According to HSE12, the (0 1 0) surface plane of C2 Hf3 N3 Ti2 in Imm2 (t<sub>film</sub> = 8.9 Å) has a calculated band gap of 0.00 eV.

At the r2SCAN level, Cl incorporated on the S sublattice in Ag2 Cu1 S4 Sb1 in I-42m (1 in every 16 substituted) shows a lattice constant a of 5.436 Å, a lattice constant c of 12.16 Å, a mean distance from the doped site to its 4 nearest neighbours of 2.749 Å and a change in volume per atom of 0.302 %.

According to HISS, the (100) surface of RbCl2 in I4/mmm (6.7 Å film) has an electron affinity of 2.77 eV.

At the PBEsol level, Au1 Li1 P2 in C2/m (remark: without LO-TO splitting) shows a highest zone-center phonon of 486 cm-1.